DFT results

Formula & Space group & Theory & Result \\
\hline
RuSiY & Pnma & r²SCAN & ρ_calc 6.76 g cm⁻³; energy of cohesion 5.89 eV/atom; D(E_F) 0.763 per eV per atom \\
Bi₄Sb₃Te & Pm & r2SCAN+rVV10 & ρ_calc 8.47 g cm⁻³; energy relative to competing phases 53 meV atom⁻¹; energy of cohesion 2.65 eV/atom; D(E_F) 0.51 per eV per atom \\
Cs₃O₁₀Sr₂Ta₃ & P2₁/m & r2SCAN+rVV10 & ρ_calc 5.16 g cm⁻³; energy relative to competing phases 2 meV atom⁻¹; energy of cohesion 6.24 eV/atom; D(E_F) 0.15 per eV per atom \\
CuHg2Be2GaTe6 & C2 & r2SCAN+rVV10 & ρ_calc 6.64 g cm⁻³; energy relative to competing phases 18 meV atom⁻¹; energy of cohesion 2.92 eV/atom \\